Computed values

1. Ba2AgZn3Sn4 (P-4m2, no. 115), Va_Sn× (site 3 of 3), 30-atom cell: HSE06 near-Fermi-level density of states (DOS, window half-width ≈ 0.4 eV) 0.327 states/eV per atom
2. Mn3Si (Pmmn, no. 59): PBEsol (remark: doubtful: two programs disagree under PBEsol) near-Fermi-level density of states (DOS, window half-width ≈ 0.4 eV) 0.996 states/eV per atom, spin polarization P close to the Fermi level -2.50 %, maximum spin magnetic moment on a single atom 1.817 Bohr magnetons [experiment: Mn3Si (DO3, Fm-3m): ordered moment = 0.19 μB (for Mn, A,C site)]
3. Ta3Sn (Pm-3n, no. 223), Sb_Ta, 1 in 24: v2-sregTM near-Fermi-level density of states (DOS, window half-width ≈ 0.4 eV) 0.780 states/eV per atom
4. Cu5Si2S7 (P1, no. 1), Zn_Si, 1 in 4: PBEsol near-Fermi-level density of states (DOS, window half-width ≈ 0.4 eV) 0.478 states/eV per atom
5. RuWO5 (Amm2, no. 38): optB88-vdW near-Fermi-level density of states (DOS, window half-width ≈ 0.4 eV) 0.261 states/eV per atom
6. Y6P2As3Sb (C2/m, no. 12): r2SCAN-L near-Fermi-level density of states (DOS, window half-width ≈ 0.4 eV) 0.104 states/eV per atom
7. D022 TaAl3, Ag_Al (site 1 of 2), 1 in 27: r2SCAN near-Fermi-level density of states (DOS, window half-width ≈ 0.4 eV) 0.226 states/eV per atom
8. Ti2CrIr (P4/mmm, no. 123), Pt_Ir, 1 in 8: LDA (remark: doubtful: the result may owe much to the strain of another method's geometry) near-Fermi-level density of states (DOS, window half-width ≈ 0.4 eV) 0.886 states/eV per atom, total spin magnetic moment of the cell 0.003 Bohr magnetons, maximum spin magnetic moment on a single atom 0.001 Bohr magnetons
9. Ba4PtPd2 (I-42d, no. 122), Va_Pt×, 28-atom cell: HSE06 near-Fermi-level density of states (DOS, window half-width ≈ 0.4 eV) 0.480 states/eV per atom
10. La3MnRu5Sb6 (Cmm2, no. 35), close pair: PBEsol near-Fermi-level density of states (DOS, window half-width ≈ 0.4 eV) 0.716 states/eV per atom, spin polarization P close to the Fermi level -19.08 %, total spin magnetic moment of the cell 5.216 Bohr magnetons, maximum spin magnetic moment on a single atom 2.628 Bohr magnetons
11. Sc8CS4 (R-3m, no. 166), Va_S× (site 2 of 2), 26-atom cell: HSE06 near-Fermi-level density of states (DOS, window half-width ≈ 0.4 eV) 0.502 states/eV per atom
12. NbPd9Ag2 (P4/mmm): r2SCAN+SOC near-Fermi-level density of states (DOS, window half-width ≈ 0.4 eV) 0.755 states/eV per atom